DFT results

C2 Ga2 Mo3 Nb1 (space group P3m1, No. 156) by DFT (r2SCAN) => Fermi-level DOS projected onto Nb 4d orbitals (per eV per Nb atom) 0.89, Fermi-level DOS projected onto Mo 4d orbitals (per eV per Mo atom) 0.93, Fermi-level DOS projected onto Ga 4s orbitals (per eV per Ga atom) 0.074, Fermi-level DOS projected onto Ga 4p orbitals (per eV per Ga atom) 0.19, Fermi-level DOS projected onto C 2p orbitals (per eV per C atom) 0.12
Au2 Ba6 Pt1 S1 (space group R3, No. 146) by DFT (r2SCAN) => Fermi-level DOS projected onto Ba 5d orbitals (per eV per Ba atom) 0.55, Fermi-level DOS projected onto Pt 5d orbitals (per eV per Pt atom) 0.044, Fermi-level DOS projected onto Au 5d orbitals (per eV per Au atom) 0.017, Fermi-level DOS projected onto S 3p orbitals (per eV per S atom) 0.074
ScFe5 (space group F-43m) by DFT (r2SCAN) => Fermi-level DOS projected onto Sc 3d orbitals (per eV per Sc atom) 0.40, Fermi-level DOS projected onto Fe 3d orbitals (per eV per Fe atom) 0.46
Ga3 Ge4 Sr2 (space group Cmce, No. 64) by DFT (r2SCAN) => Fermi-level DOS projected onto Sr 4d orbitals (per eV per Sr atom) 0.20, Fermi-level DOS projected onto Ga 4s orbitals (per eV per Ga atom) 0.052, Fermi-level DOS projected onto Ga 4p orbitals (per eV per Ga atom) 0.11, Fermi-level DOS projected onto Ge 4s orbitals (per eV per Ge atom) 0.044, Fermi-level DOS projected onto Ge 4p orbitals (per eV per Ge atom) 0.44
Bi1 Cu2 Te3 (space group Cc, No. 9) by r2SCAN+rVV10 => Fermi-level DOS projected onto Bi 6s orbitals (per eV per Bi atom) 0.061, Fermi-level DOS projected onto Bi 6p orbitals (per eV per Bi atom) 0.14, Fermi-level DOS projected onto Cu 3d orbitals (per eV per Cu atom) 0.40, Fermi-level DOS projected onto Te 5s orbitals (per eV per Te atom) 0.011, Fermi-level DOS projected onto Te 5p orbitals (per eV per Te atom) 0.77
Y2Rh4GaGe3 (space group P-4m2) by DFT (r2SCAN) => Fermi-level DOS projected onto Y 4d orbitals (per eV per Y atom) 0.90, Fermi-level DOS projected onto Rh 4d orbitals (per eV per Rh atom) 0.54, Fermi-level DOS projected onto Ga 4s orbitals (per eV per Ga atom) 0.041, Fermi-level DOS projected onto Ga 4p orbitals (per eV per Ga atom) 0.53, Fermi-level DOS projected onto Ge 4s orbitals (per eV per Ge atom) 0.057, Fermi-level DOS projected onto Ge 4p orbitals (per eV per Ge atom) 0.45
Nb1 Rh1 Si1 (space group Pnma, No. 62) by DFT (r2SCAN) => Fermi-level DOS projected onto Nb 4d orbitals (per eV per Nb atom) 0.29, Fermi-level DOS projected onto Rh 4d orbitals (per eV per Rh atom) 0.20, Fermi-level DOS projected onto Si 3p orbitals (per eV per Si atom) 0.045
Bi2 Pd5 (space group C2/m, No. 12) by DFT (r2SCAN) => Fermi-level DOS projected onto Pd 4d orbitals (per eV per Pd atom) 0.29, Fermi-level DOS projected onto Bi 6s orbitals (per eV per Bi atom) 0.059, Fermi-level DOS projected onto Bi 6p orbitals (per eV per Bi atom) 0.44
ErIrGe (space group Pnma) by DFT (r2SCAN) => Fermi-level DOS projected onto Er 5d orbitals (per eV per Er atom) 0.32, Fermi-level DOS projected onto Ir 5d orbitals (per eV per Ir atom) 0.29, Fermi-level DOS projected onto Ge 4s orbitals (per eV per Ge atom) 0.026, Fermi-level DOS projected onto Ge 4p orbitals (per eV per Ge atom) 0.19
Ge3 La2 Mg1 Pd4 (space group P-4m2, No. 115) by DFT (r2SCAN) => Fermi-level DOS projected onto La 5d orbitals (per eV per La atom) 0.65, Fermi-level DOS projected onto La 4f orbitals (per eV per La atom) 0.075, Fermi-level DOS projected onto Pd 4d orbitals (per eV per Pd atom) 0.25, Fermi-level DOS projected onto Ge 4s orbitals (per eV per Ge atom) 0.025, Fermi-level DOS projected onto Ge 4p orbitals (per eV per Ge atom) 0.49
Al1 Ga1 La1 Pt2 (space group P4/nmm, No. 129) by DFT (r2SCAN) => Fermi-level DOS projected onto La 5d orbitals (per eV per La atom) 1.07, Fermi-level DOS projected onto La 4f orbitals (per eV per La atom) 0.13, Fermi-level DOS projected onto Pt 5d orbitals (per eV per Pt atom) 0.55, Fermi-level DOS projected onto Ga 4s orbitals (per eV per Ga atom) 0.072, Fermi-level DOS projected onto Ga 4p orbitals (per eV per Ga atom) 0.58, Fermi-level DOS projected onto Al 3p orbitals (per eV per Al atom) 0.89
La3 N6 Pa2 Th1 (space group C2/m, No. 12) by DFT (r2SCAN) => Fermi-level DOS projected onto La 5d orbitals (per eV per La atom) 0.61, Fermi-level DOS projected onto La 4f orbitals (per eV per La atom) 0.082, Fermi-level DOS projected onto Th 6d orbitals (per eV per Th atom) 0.32, Fermi-level DOS projected onto Th 5f orbitals (per eV per Th atom) 0.12, Fermi-level DOS projected onto Pa 6d orbitals (per eV per Pa atom) 0.14, Fermi-level DOS projected onto Pa 5f orbitals (per eV per Pa atom) 0.64